amorphous InGaZnO4, O atom (bonded to 2 In, 1 Ga and 1 Zn; 2.82 Å from the defect) at an O vacancy (charge +2; the missing O was bonded to 2 Ga and 1 Zn; nearest metals Zn at 1.6 Å, Ga at 2.3 Å, Ga at 2.3 Å, Ga at 2.6 Å and Ga at 3.2 Å); LAK on r2SCAN geometries (remark: such values missed their lab check; a learned potential made the glass); quadrupole coupling C_Q of ¹⁷O 1.24 MHz
amorphous indium gallium zinc oxide with an atomic ratio of In:Ga:Zn = 3:1:1, O atom (bonded to 4 In; 3.12 Å from the defect) at interstitial H (charge -1; as a hydroxyl; nearest metals In at 2.5 Å, Zn at 2.7 Å, In at 2.7 Å, In at 2.8 Å and Zn at 3.1 Å); LAK on r2SCAN geometries (remark: such values missed their lab check; a learned potential made the glass; it may ionize in a larger cell; metals trap two of the electrons, and in HSE06 such forms are almost never as stable as charge +1); quadrupole coupling C_Q of ¹⁷O 2.88 MHz
amorphous In-Zn oxide (In:Zn = 1:2), O atom (bonded to 1 In and 3 Zn; 2.59 Å from the defect) at interstitial H (charge +1; as a hydroxyl; nearest metals Zn at 2.5 Å, Zn at 2.6 Å, In at 2.6 Å, In at 2.6 Å and Zn at 2.8 Å); LAK on r2SCAN geometries (remark: such values missed their lab check; a learned potential made the glass); quadrupole coupling C_Q of ¹⁷O 2.10 MHz
amorphous indium gallium zinc oxide with an atomic ratio of In:Ga:Zn = 1:1:4, O atom (bonded to 1 Ga and 3 Zn; 3.05 Å from the defect) at an O vacancy holding one H (charge +1; as H on metal; the missing O was bonded to 4 Zn; nearest metals Zn at 1.9 Å, Zn at 2.1 Å, Zn at 2.4 Å, Zn at 2.8 Å and Zn at 2.9 Å); r²SCAN (remark: such values missed their lab check; a learned potential made the glass); quadrupole coupling C_Q of ¹⁷O 2.97 MHz; field-gradient asymmetry η 0.24
amorphous indium gallium zinc oxide with an atomic ratio of In:Ga:Zn = 4:2:3, O atom (bonded to 1 In and 2 Zn; 3.66 Å from the defect) at an O vacancy (charge +2; the missing O was bonded to 3 In; nearest metals In at 2.3 Å, In at 2.4 Å, In at 2.7 Å, Ga at 3.0 Å and Zn at 3.1 Å); r²SCAN (remark: such values missed their lab check; a learned potential made the glass; includes a lasting rearrangement of the glass); quadrupole coupling C_Q of ¹⁷O 3.64 MHz; field-gradient asymmetry η 0.60
amorphous indium gallium zinc oxide with an atomic ratio of In:Ga:Zn = 4:1:1, O atom (bonded to 2 In, 1 Ga and 1 Zn at 1.85 to 2.43 Å), quenched structure 3, no defects; LAK on r2SCAN geometries (remark: such values missed their lab check; a learned potential made the glass); quadrupole coupling C_Q of ¹⁷O 3.26 MHz
amorphous In-Ga-Zn oxide (In:Ga:Zn = 2:1:1), O atom (bonded to 1 In, 1 Ga and 2 Zn at 1.87 to 2.17 Å), defect-free, quenched sample 1; r²SCAN (remark: such values missed their lab check; a learned potential made the glass); quadrupole coupling C_Q of ¹⁷O 3.15 MHz; field-gradient asymmetry η 0.83